Computed values

## Al<sub>5</sub>Zn<sub>12</sub>Ca<sub>2</sub> (space group R-3m)
r2SCAN results
shear modulus: 46 GPa
Young's modulus: 115 GPa

## Mo<sub>4</sub>VSi<sub>3</sub> (space group I4/mcm)
r2SCAN results
shear modulus: 133 GPa
Young's modulus: 340 GPa

## mcbirneyite (copper(II) orthovanadate)
r2SCAN+U results
shear modulus: 34 GPa
Young's modulus: 86 GPa

## Y4GeSe3 (space group I4/mmm)
PBEsol results
shear modulus: 50 GPa
Young's modulus: 124 GPa

## Ca<sub>5</sub>Ge<sub>3</sub> (space group I4/mcm)
r2SCAN+rVV10 results
shear modulus: 31 GPa
Young's modulus: 75 GPa

## NbNiAl (space group Amm2)
r2SCAN results
shear modulus: 106 GPa
Young's modulus: 264 GPa

## AlGaLa (space group I4<sub>1</sub>md)
r2SCAN results
shear modulus: 48 GPa
Young's modulus: 118 GPa

## GaCoY (space group Pnma)
PBEsol results
shear modulus: 47 GPa
Young's modulus: 123 GPa

## In<sub>2</sub>TeSe<sub>4</sub> (space group I4/m)
r2SCAN results
shear modulus: 15 GPa
Young's modulus: 37 GPa

## ZnCd<sub>5</sub>O<sub>6</sub> (space group C2/m)
r2SCAN results
shear modulus: 55 GPa
Young's modulus: 146 GPa

## Nd2RhGe3 (space group Pmm2)
r2SCAN results
shear modulus: 40 GPa
Young's modulus: 105 GPa

## MgCd3Se4 (space group Pmn21)
r2SCAN+rVV10 results
shear modulus: 15 GPa
Young's modulus: 40 GPa

## LaAsP<sub>4</sub> (space group P2<sub>1</sub>/m)
r2SCAN+rVV10 results
shear modulus: 30 GPa
Young's modulus: 77 GPa

## ReY<sub>3</sub>C<sub>3</sub> (space group Cmcm)
r2SCAN results
shear modulus: 73 GPa
Young's modulus: 185 GPa

## AlZnNi<sub>3</sub>Y (space group P2/m)
r2SCAN results
shear modulus: 65 GPa
Young's modulus: 168 GPa

## Sc2NiAl8 (space group P4/mmm)
r2SCAN results
shear modulus: 78 GPa
Young's modulus: 186 GPa

## OsNiBa<sub>2</sub>O<sub>6</sub> (space group Fm-3m)
r2SCAN results
shear modulus: 65 GPa
Young's modulus: 169 GPa

## Pb<sub>3</sub>GeTe<sub>4</sub> (space group Pm-3m)
r2SCAN+rVV10 results
shear modulus: 30 GPa
Young's modulus: 74 GPa

## SnTi<sub>3</sub>N<sub>2</sub> (space group P6<sub>3</sub>/mmc)
r2SCAN results
shear modulus: 101 GPa
Young's modulus: 257 GPa

## Gd3TlO (space group Pm-3m)
r2SCAN results
shear modulus: 46 GPa
Young's modulus: 116 GPa

## ZnPt<sub>2</sub>Hf (space group Pmmn)
r2SCAN results
shear modulus: 64 GPa
Young's modulus: 172 GPa

## Zr3GeN (space group Cmcm)
r2SCAN results
shear modulus: 98 GPa
Young's modulus: 245 GPa

## Mn<sub>3</sub>Cd<sub>2</sub>O<sub>8</sub> (space group C2/m)
r2SCAN+U results
shear modulus: 57 GPa
Young's modulus: 153 GPa

## Ag<sub>5</sub>LaF<sub>8</sub> (space group I-4m2)
r2SCAN results
shear modulus: 9 GPa
Young's modulus: 25 GPa

## Sc<sub>2</sub>YS<sub>4</sub> (space group Cmcm)
r2SCAN results
shear modulus: 48 GPa
Young's modulus: 121 GPa

## MoCoBa<sub>2</sub>O<sub>6</sub> (space group Fm-3m)
r2SCAN+U results
shear modulus: 68 GPa
Young's modulus: 176 GPa

## CuPt-ordered In<sub>0.5</sub>Ga<sub>0.5</sub>P (space group R3m)
r2SCAN+rVV10 results
shear modulus: 43 GPa
Young's modulus: 108 GPa

## hexagonal GeSb4Te7 (space group P-3m1)
r2SCAN+rVV10 results
shear modulus: 22.7 GPa
Young's modulus: 55.6 GPa

## MoPd<sub>15</sub>Se<sub>32</sub> (space group P-1)
r2SCAN results
shear modulus: 29 GPa
Young's modulus: 74 GPa

## Ni<sub>2</sub>SrAs<sub>2</sub> (space group I4/mmm)
r2SCAN results
shear modulus: 33 GPa
Young's modulus: 85 GPa

## AgPTe (space group Pnma)
r2SCAN results
shear modulus: 15 GPa
Young's modulus: 41 GPa

## MgZnSnO4 (space group P4322)
r2SCAN results
shear modulus: 75 GPa
Young's modulus: 194 GPa